* protolytic elimination of CH4 from SiF(CH3)3 + HF to form SiF2(CH3)2 in the gas phase: transition-state theory with Eckart tunneling on ωB97M-V//ωB97X-D3(BJ) (remark: this method missed its lab check on rates) log10 of the rate constant in cm³ molecule⁻¹ s⁻¹ (100 °C, high-pressure limit) -30.3, log10 of the rate constant in cm³ molecule⁻¹ s⁻¹ (200 °C, high-pressure limit) -26.7, log10 of the rate constant in cm³ molecule⁻¹ s⁻¹ (300 °C, high-pressure limit) -24.4, log10 of the rate constant in cm³ molecule⁻¹ s⁻¹ (400 °C, high-pressure limit) -22.7
* aqueous-phase rupture of the Sn–O linkage by H3PO4 in a tin-oxo photoresist modeled as the cluster Sn(CH3)2(OH)-OSn(OH)2CH3, 3 further explicit waters, etchant at 1 mol/L, a path on which the metal first binds the new group: ωB97M-V/SMD//B3LYP-D4 (remark: this method missed its lab check; no saddle was found, so a constrained structure stands in for it; includes the metal's uptake of water; the metal may hold too few waters; forms with a further bridge, which can be much lower, were left out) Gibbs energy of the second transition state relative to the separated reactants (Sn-O breaks, 25 °C) -16.3 kJ/mol
* HfZrO4 (Pc), (Sr_Hf–Sr_Hf) defect complex, polar orthorhombic phase, Hf and Zr in alternate (001) planes, charge -1, spin 1/2, about C1 symmetry, nucleus: O with 1 O at 2.06 Å, 2 Hf at 2.16 to 2.28 Å and 2 Zr at 2.16 to 2.38 Å, 2.06 Å from the atom with the most spin: HSE06 hybrid DFT (remark: this charge is never the stable one) net p spin on the atom (in its PAW sphere) 0.317 electrons
* amorphous indium gallium zinc oxide with an atomic ratio of In:Ga:Zn = 2:3:1, O atom (bonded to 3 Ga; 2.73 Å from the defect) at an O vacancy (charge +2; the missing O was bonded to 1 In and 2 Ga; nearest metals Ga at 2.0 Å, In at 2.0 Å, Ga at 3.0 Å, Ga at 3.1 Å and Ga at 3.5 Å): r2SCAN meta-GGA (remark: not checked against measurements; a learned potential made the glass; without the cell's charged background, about 0.2 eV higher per unit of positive charge; with the core hole its sign may differ) initial-state O 1s binding-energy shift (relative to its element's mean in the defect-free film) 0.43 eV, initial-state O 1s binding-energy shift (relative to the same atom without the defect) -0.02 eV
* amorphous indium gallium zinc oxide with an atomic ratio of In:Ga:Zn = 2:1:2, Ga atom (bonded to 5 O; 2.55 Å from the defect) at interstitial H (charge +1; as a hydroxyl; nearest metals Zn at 2.5 Å, Zn at 2.5 Å, Ga at 2.5 Å, In at 2.7 Å and In at 3.2 Å): LAK on r2SCAN geometries (remark: such values missed their lab check; a learned potential made the glass) quadrupole coupling C_Q of ⁷¹Ga 23.0 MHz
* amorphous ZrO2, reaction Zr-O + HBr → Zr-Br + H-O of one molecule with one Zr-O bond, at one 2.01 Å bond picked for a low product, with the attacked Zr bonded to 7 O, and the leaving O to 2 Zr at an angle of 146° to the bond, before the molecule comes: r2SCAN+rVV10 (remark: a learned potential made the glass) Bader charge of the attacked Zr 2.68 e, Bader charge of the leaving O -1.28 e
* calcium-doped InAs (F-43m) with a dopant concentration of 2.8×10²⁰ atoms/cm³ (1.56% of the indium replaced), periodic array of neutral dopants, at the undoped r2SCAN+rVV10 lattice, no spin-orbit coupling: r2SCAN meta-GGA (remark: the same calculation in HSE06 missed its lab check) calculated change in the band gap on doping (between the host-like band edges) 0.050 eV
* SiHI2 on a C54 TiSi2(131) surface terminated by both Si and Ti atoms (indexed with a < b < c): r2SCAN+rVV10//rev-vdW-DF2 (remark: the same calculation in rev-vdW-DF2 missed its lab check; some starts fell apart, so it may be short-lived) formation energy (against HI(g), SiH4(g) and H2(g)) -3.91 eV
* hydroxyl-terminated wurtzite ZnO(0001) with bridging OH at a surface density of 5.6 nm⁻², surface Zn atom (bonded to H and 3 O; 1.4 Å below the adsorbate-free surface's top heavy atom) beside reacted B2H6 (rearranged), coverage 0.92 per nm²: r2SCAN ΔSCF on r2SCAN+rVV10 geometries (remark: its lab check passed, but had no case like this; the slab has an unscreened polarization field; the slab's own field lowers the top's lines by roughly 0.2 eV against the substrate's; its calibration, in a metal, may not carry over; other products may be lower) core-level Zn 2p3/2 binding energy (from the vacuum level of the adsorbate-free surface, calibrated to one measured line) 1024.48 eV
* LuAlSi (Cmcm), (110) top surface, current along [1-10], single crystal with fully diffuse surfaces: r2SCAN + a Boltzmann size-effect model (remark: not checked against measurements; its bulk resistivity comes from a calculation that missed its lab check) thin-film resistivity at 295 K (5 nm thick) 60.3 μΩ cm, thin-film resistivity at 295 K (10 nm thick) 42.4 μΩ cm, thin-film resistivity at 295 K (20 nm thick) 32.8 μΩ cm
* aqueous [Te(C6H6O7)(OH)2(H2O)], distorted octahedral, singlet, ligand bound by 1 alcohol O and 2 carboxyl O, protonated at carboxyl O ×2; ligand, in any protonation state: citrate: ωB97M-V/SMD//B3LYP-D4 with no outer waters HOMO energy -10.252 eV, LUMO energy (may be a diffuse state) 0.515 eV, continuum solvation energy -173.5 kJ/mol, dipole moment 14.64 D
* reaction CH2C(C)CH* → CH2CC* + CH* on Al-terminated RuAl(100) precovered with 1.9 tmm per nm², 1.07 nm² cell, tmm: trimethylenemethane: harmonic transition-state theory on rev-vdW-DF2 (remark: this method missed its lab check on clean surfaces' barriers; the barrier may be far too high, as the path may not begin at the reactant's lowest pose) log10 of the forward rate constant in s⁻¹ (200 °C) -0.8, log10 of the forward rate constant in s⁻¹ (300 °C) 1.7, log10 of the backward rate constant in s⁻¹ (300 °C, per site at unit coverages) 2.7